Pb4Cd2SnTe7 (R3m) / MACE-MPA-0 (machine-learned potential) / G_VRH 14.67 GPa / modulus of elasticity (Hill average) 39.18 GPa / elastic stiffness coefficient c11 56.96 GPa / elastic stiffness coefficient c12 32.38 GPa / elastic stiffness coefficient c13 29.84 GPa / elastic stiffness coefficient c33 59.67 GPa
tetragonal InCu₂BaS₄ (I4̄2m, #121) / PET-OMAD-S (machine-learned potential) / G_VRH 21.91 GPa / modulus of elasticity (Hill average) 58.62 GPa / elastic stiffness coefficient c11 114.2 GPa / elastic stiffness coefficient c12 64.94 GPa / elastic stiffness coefficient c13 41.77 GPa / elastic stiffness coefficient c33 60.91 GPa
orthorhombic In₃Al₂As₂Bi₃ (Imm2, #44) / DFT-LDA / G_VRH 23.50 GPa / modulus of elasticity (Hill average) 60.86 GPa / polycrystalline Poisson's ratio ν (Hill average) 0.295 / longitudinal sound speed in the polycrystalline material 3.553 km s⁻¹ / speed of sound (shear waves, polycrystal) 1.916 km s⁻¹ / elastic-constant Debye temperature TD 203.8 K
hexagonal SnRh₃CaGe (P6̄m2, #187) / r²SCAN / G_VRH 63.99 GPa / modulus of elasticity (Hill average) 165.8 GPa / elastic stiffness coefficient c11 188.5 GPa / elastic stiffness coefficient c12 73.84 GPa / elastic stiffness coefficient c13 114.4 GPa / elastic stiffness coefficient c33 284.9 GPa
monoclinic In₃ZnAl₂Pt₃Ba₃ (Cm, #8) / PET-OMat-S (machine-learned potential) / G_VRH 19.14 GPa / modulus of elasticity (Hill average) 50.70 GPa / highest Γ-point phonon frequency of the simulation cell 286.5 1/cm / mixing energy relative to BaPtZnIn and BaPtAlIn in the R3m structure -0.310 meV per atom / polycrystalline Poisson's ratio ν (Hill average) 0.325 / longitudinal sound speed in the polycrystalline material 3.156 km s⁻¹
monoclinic NiMoFe₂Ta₂ (C2/m, #12) / PET-OMat-S (machine-learned potential) / G_VRH 85.06 GPa / modulus of elasticity (Hill average) 223.5 GPa / highest Γ-point phonon frequency of the simulation cell 346.2 1/cm / mixing energy relative to Ta₂Fe₃Ni and Ta₂Mo₃Ni in the R3̄m structure 26.00 meV per atom / polycrystalline Poisson's ratio ν (Hill average) 0.314 / longitudinal sound speed in the polycrystalline material 5.005 km s⁻¹
trigonal SnPbCdSe₃ (P3m1, #156) / PET-MAD-S 1.6 (machine-learned potential) / G_VRH 20.95 GPa / modulus of elasticity (Hill average) 55.66 GPa / elastic stiffness coefficient c11 78.33 GPa / elastic stiffness coefficient c12 42.37 GPa / elastic stiffness coefficient c13 41.66 GPa / elastic stiffness coefficient c33 79.54 GPa
Rb2PbCd2S4 (C2/m) / PET-MAD-S 1.6 (machine-learned potential) / G_VRH 14.66 GPa / modulus of elasticity (Hill average) 37.61 GPa / polycrystalline Poisson's ratio ν (Hill average) 0.283 / longitudinal sound speed in the polycrystalline material 3.209 km s⁻¹ / speed of sound (shear waves, polycrystal) 1.766 km s⁻¹ / elastic-constant Debye temperature TD 191.4 K
orthorhombic Sn₃ZrO₈ (Pmmm, #47) / GGA-PBEsol / G_VRH 89.03 GPa / modulus of elasticity (Hill average) 231.7 GPa / polycrystalline Poisson's ratio ν (Hill average) 0.301 / longitudinal sound speed in the polycrystalline material 6.978 km s⁻¹ / speed of sound (shear waves, polycrystal) 3.720 km s⁻¹
tetragonal CoRhBaAs₂ (I4̄m2, #119) / PET-OMat-S (machine-learned potential) / G_VRH 26.24 GPa / modulus of elasticity (Hill average) 69.01 GPa / elastic stiffness coefficient c11 111.0 GPa / elastic stiffness coefficient c12 18.76 GPa / elastic stiffness coefficient c13 54.26 GPa / elastic stiffness coefficient c33 83.12 GPa
Sr2CaS3 (P-3m1) / r²SCAN / G_VRH 37.09 GPa / modulus of elasticity (Hill average) 90.84 GPa / elastic stiffness coefficient c11 101.2 GPa / elastic stiffness coefficient c12 28.33 GPa / elastic stiffness coefficient c13 35.08 GPa
monoclinic TiZr₂Ca₃N₆ (C2/m, #12) / GGA-PBEsol / G_VRH 134.3 GPa / modulus of elasticity (Hill average) 322.5 GPa / polycrystalline Poisson's ratio ν (Hill average) 0.201 / longitudinal sound speed in the polycrystalline material 8.612 km s⁻¹ / speed of sound (shear waves, polycrystal) 5.271 km s⁻¹